* orthorhombic MoS3 (Imma): hybrid DFT (HSE06) lowest optical phonon at the zone centre (negative if imaginary) -290.5 cm⁻¹
* monoclinic La2AgAuIn2Ga4 (C2), under biaxial strain of +0.8% in the (001) plane: PET-OMat-S (machine-learned potential) lowest optical phonon at the zone centre (negative if imaginary) 36.91 cm⁻¹